First-principles data

formula  system  functional  remark  result
a-InGaZnO4 (cooling rate 270 K/ps)  O atom (neighbours Ga at 1.79 Å (which has 4 O), Ga at 1.88 Å (5 O), Zn at 2.01 Å (5 O)), defect-free quenched model 4 in its rearranged, lower-energy state, convolved with a 1 eV broadening function, energy axis calibrated on the observed ZnO peak  r2SCAN with a full core hole  such values missed their lab check; a learned potential made the glass  E_onset (O K-edge, σ = 0.25 Mb) 532.30 eV; center of gravity of the O K-edge absorption from 528 to 548 eV 538.63 eV; energy of the 1st of 2 peaks in the oxygen K-edge X-ray absorption spectrum 535.6 eV; energy position of oxygen K-edge XANES peak 2 of 2 539.6 eV
α-cristobalite SiO2(101) with 4.9 single silanols per nm²  etch step (*CH2)2(*O)SiF + H(g) → (*CH2)(*O)SiF• + *CH3 (H• breaking the Si-C back bond, from the C side; CH2 in place of two of the site's O neighbours), 1.63 nm² cell  HSE06-D3(BJ)//r2SCAN+rVV10  not checked against measurements  E_ads before reaction (negative = bound) -0.03 eV